Calculated properties

According to LAK on r2SCAN geometries, an O atom (bonded to 2 Ga and 1 Zn; to 2 Ga and 2 Zn without the defect; 3.73 Å from the defect) at interstitial H (charge -1; as a hydroxyl; nearest metals Zn at 2.2 Å, Ga at 2.3 Å, Zn at 2.5 Å, Zn at 2.6 Å and Zn at 2.7 Å) in amorphous Ga-Zn oxide (Ga:Zn = 1:5) (remark: such values missed their lab check; a learned potential made the glass; metals trap two of the electrons, and in HSE06 such forms are almost never as stable as charge +1; includes a lasting rearrangement of the glass) has an oxygen-17 quadrupolar coupling C_Q of 3.99 MHz.

According to LAK on r2SCAN geometries, an O atom (of a hydroxyl; neighbours In at 2.18 Å (which has 5 O), In at 2.20 Å (6 O), In at 2.25 Å (5 O); H at 0.972 Å; 0.97 Å from the defect) at interstitial H (charge +1; as a hydroxyl; nearest metals In at 2.6 Å, In at 2.6 Å, In at 2.7 Å, In at 3.1 Å and In at 3.3 Å) in In$_2$O$_3$ in the amorphous state (remark: such values missed their lab check; a learned potential made the glass) has an oxygen-17 quadrupolar coupling C_Q of -6.78 MHz and an electric field gradient asymmetry parameter of 0.43.

At the r2SCAN+rVV10 level, one chromium atom on an unsupported 1H-MoS$_2$ monolayer with a pair of sulfur vacancies stacked directly above one another in the two faces (remark: this method missed its lab check; the top is a crossing of two electronic states) shows an E$_{TS}$ (through-sheet penetration, free atom = 0) of 0.49 eV, an E$_{TS}$ for penetration vs. bulk Cr of 4.24 eV and an energy change from an adatom on the pristine sheet to the transition state for crossing the sheet of 1.86 eV.

According to PBE0-D3(BJ)//ωB97X-D3(BJ), gaseous SiH2(SiMe3) (name: dihydrido(trimethylsilyl)silicon) has an IE_ad of 7.13 eV.

At the r2SCAN+rVV10//rev-vdW-DF2 level, chlorine loss from adsorbed SiCl$_2$ (SiCl$_2$* → SiCl* + Cl*) on the Ni/Si-terminated NiSi(010) slab with bulk axes b < a < c (remark: not checked against measurements) shows a ΔE of reaction with adsorbates at infinite separation of -0.32 eV.

At the r2SCAN with semicore states level, a Zn atom (bonded to 4 O at 1.94 to 2.08 Å) in amorphous InGaZnO4 (cooled at 270 K/ps) (defect-free, quenched sample 3) (remark: such values missed their lab check; a learned potential made the glass) shows a ⁶⁷Zn quadrupole coupling constant (C_Q) of 16.1 MHz.

According to PBE0-D3(BJ)//ωB97X-D3(BJ), gaseous PtHF5 (remark: the singlet is spin-contaminated, so the true gap may be twice this; a species has a lower, rearranged form; strong spin-orbit coupling is left out) has a singlet–triplet gap (E$_S$ − E$_T$) of 31.5 kJ/mol.

According to GGA-PBEsol, a single Ru atom adsorbed on Pt(111) (remark: the same calculation in r2SCAN+rVV10 missed its lab check on barriers) has a lowest hopping diffusion barrier of 0.269 eV.